Computed values

We ran HSE06 on Sc4Nb4F27 [P-1, triclinic] and found that its computed smallest direct gap is 0.69 eV. We ran r2SCAN on the LiRhAl2 (221) surface [Cmme, orthorhombic] and found that its surface energy γ is 1.30 J m-2. We ran HSE06 on ZrF2 [P63/mmc, hexagonal] and found that its computed energy band gap is 2.41 eV. We ran HSE06, as a correction to r2SCAN+rVV10 on the H-LaBO3 (110) surface [P21/m, monoclinic] (remark: about 0.6 eV less on a face of like energy) and found that its HSE06 ionisation potential (IP) is 7.09 eV and its EA (HSE06) is 0.82 eV. We ran r2SCAN on Y7AlTcSi7O28 [P1, triclinic] and found that its rigidity modulus is 60 GPa and its modulus of elasticity is 152 GPa. When the (001) surface of Gd4Si2O7S3 [I41/amd] is calculated with r2SCAN, the ionisation energy is 6.07 eV. When Cu3PTe4 [I-42m, tetragonal] is calculated with r2SCAN+rVV10, the magnetic moment per atom is 0.00 μB per atom. We ran r2SCAN on the (0001) surface of Ta12Nb3Hg3N7 [P-31m] (remark: on (0001), next to Hg) and found that its E_a(H2(g) dissociative adsorption, r2SCAN) is 1.23 eV, its r2SCAN transition-state energy for H2 dissociation is 1.23 eV and its r2SCAN energy of H2 fragments coadsorbed on neighboring sites is 0.71 eV. When TlGdSe2 [Fd-3m, cubic] is calculated with HSE06, the computed energy band gap is 1.75 eV. We ran r2SCAN+rVV10 on the Ag2HgGeTeS3 (001) surface [Cm, monoclinic] and found that its surface energy γ is 0.41 J m-2. When TiV2Tc2 [I4/mmm, tetragonal] is calculated with r2SCAN, the formation energy per atom is -0.48 eV/atom. When La3Ga3Mo2O12 [P1, triclinic] is calculated with HSE06, the computed smallest direct gap is 3.02 eV and the computed SOC-corrected band gap is 2.79 eV. We ran r2SCAN on NaSr4SnSe4 [P-4] and found that its density is 4.35 g/cm^3, its energy above the convex hull of competing phases is 46 meV per atom and its cohesive energy is 4.07 eV/atom. When Rb2(NO2)Br [Pbca, orthorhombic] is calculated with HSE06+D3, the computed energy band gap is 4.60 eV. When CsTh2Zr3N6 [P-3m1, trigonal] is calculated with r2SCAN+rVV10, the volume per atom is 15.4 Å³/atom. When V28O43 [P2, monoclinic] is calculated with r2SCAN, the volume per atom is 10.3 Å³/atom. We ran r2SCAN+rVV10 on HgCd2Se3 [Cc, monoclinic] and found that its computed energy band gap is 0.43 eV. When Nb2CrBC2 [Cmcm, orthorhombic] is calculated with r2SCAN, the incompressibility is 288 GPa. When Hf5Ru8In5 [Cmmm, orthorhombic] is calculated with r2SCAN, the density is 12.12 g/cm^3, the cohesive energy is 5.75 eV/atom and the Fermi-level density of states is 0.231 per eV per atom. We ran r2SCAN+U+rVV10 on Cu2Ti3O8 [C2/m, monoclinic] and found that its density is 4.71 g/cm^3 and its energy above the convex hull of competing phases is 89 meV per atom. We ran r2SCAN on PuBO3 [R-3c, rhombohedral] and found that its volume per atom is 13.2 Å³/atom. We ran r2SCAN+rVV10 on Ga3IO8 [P-421m, tetragonal] and found that its volume per atom is 10.3 Å³/atom. We ran r2SCAN+rVV10 on the CsYSe2 (10-11) surface [R-3m, rhombohedral] and found that its surface energy γ is 0.55 J m-2. We ran r2SCAN on the neutral vanadium vacancy in Gd2VO2Se2 [R-3m, rhombohedral] and found that its M_tot(with vacancy) − M_tot(pristine) is 2.39 Bohr magnetons. When CuAl3PN5 [P21, monoclinic] is calculated with r2SCAN, the rigidity modulus is 122 GPa and the modulus of elasticity is 308 GPa. When Lu3TiO6 [Ia-3, cubic] is calculated with r2SCAN+U, the rigidity modulus is 67 GPa and the modulus of elasticity is 177 GPa. When TiCoRh2 [P4/mmm] is calculated with r2SCAN, the incompressibility is 218 GPa. When CoPd5Te4 [C2, monoclinic] is calculated with r2SCAN, the magnetic moment per atom is 0.00 μB per atom. We ran r2SCAN+rVV10 on Ba2BiGaO6 [Fm-3m, cubic] and found that its magnetic moment per atom is 0.00 μB per atom. When CsTh2As3 [P-3m1, trigonal] is calculated with r2SCAN+rVV10, the volume per atom is 32.6 Å³/atom. We ran r2SCAN+rVV10 on K2Br [P63/mmc, hexagonal] (orbitals: Br K) and found that its Br s-orbital weight at E_F in the free-standing layer is 2 %, its Br p-orbital character of the states at E_F in the freestanding monolayer is 5 % and its K s-orbital weight at E_F in the free-standing layer is 80 %. We ran r2SCAN+rVV10 on interstitial H in ZnBeTe2 [I-42d, tetragonal] and found that its binding energy for single-H insertion is -2.04 eV, its V(host + one H atom) − V(host) is 4.5 Å3 and its change in the cell's net magnetic moment due to a single hydrogen interstitial is 0.00 Bohr magnetons.